First-principles data

MgHgGe2As4 (I-4, tetragonal) by GAM (remark: without LO-TO splitting) -> highest zone-center phonon frequency 257 cm-1